[r²SCAN+rVV10] short-circuited W(110)/Hf₀.₅Zr₀.₅O₂(001)/W(110) capacitor with a polar Pca2_1 film, 8 cation planes thick, ordered alloy, bcc W strained to fit the film, abrupt single-domain model, polarization counted from cubic fluorite, with W in place of all the outermost cations and 1 O added for each outermost cation at its top interface, at the bottom electrode (remark: this method missed its lab check; includes any change in the interface's bonding): effective screening length λ_eff = -0.042 Å